Calculated properties

compound, symmetry, case, measured, theory, EA [eV]
cubic ordered Sr0.25Ca0.75F2 (111), #221, "top layer 4 F, then SrCa3, from the bulk band edges", -, r2SCAN, 0.68
rock-salt MnSe (210), -, "top layer MnSe, then MnSe, from the bulk band edges", -, r2SCAN, 3.20
monoclinic AgBO2 (010), #9, "top layer Ag, then O, from the bulk band edges", -, HSE06, 2.80
tetragonal ZrS (103), #109, "top layer Zr, then ZrS, from the bulk band edges", -, HSE06, 3.47
monoclinic SnI2 (201), #12, "top layer I, then I and Sn, from the bulk band edges", -, r2SCAN+rVV10, 3.90
orthorhombic CaAlO(BO3), #37, "(130) surface, top layer O, then Ca (out of CaB), B (out of CaB), O and 3 O, from the bulk band edges", -, r2SCAN, 1.47
cubic ordered GaSb0.25As0.75 (210), #215, "top layer a half layer of SbAs, then Ga, from the bulk band edges", -, r2SCAN+rVV10, 4.51
CsCl-type BaSe (111), -, "top layer a half layer of Ba, then Se, from the bulk band edges", "BaSe (cubic, Fm-3m): electron affinity 0.95 eV (298 K)", HSE06, 1.90
trigonal GaGeO3 (10-11), #162, "top layer O, then Ga, from the bulk band edges", -, HSE06, 3.39
Y2O2(O2), C2/m, "(001) surface, ending in O over Y, from the bulk band edges", -, HSE06, 0.84
tetragonal B2CS (102), #122, "top layer B, then B2C2S2, from the bulk band edges", -, HSE06, 3.72
orthorhombic YMnAlO5 (010), #55, "top layer a half layer of Y, then a half layer of O, a half layer of O, a half layer of Y and Al, from the bulk band edges", -, r2SCAN+U, 3.22
orthorhombic ordered Sr0.25Ca0.75Te (221), #65, "top layer SrCaTe2, then Ca2Te2, from the bulk band edges", -, r2SCAN+rVV10, 2.72
orthorhombic BaZnOS (010), #63, "top layer S, then Ba, from the bulk band edges", -, HSE06, 2.82
triclinic Ge7Si25 (001), #1, "top layer Ge3Si, then 4 Si, from the bulk band edges", -, HSE06, 4.04
monoclinic AgAuS4 (010), #13, "top layer Ag, then 2 S, from the bulk band edges", -, r2SCAN, 4.41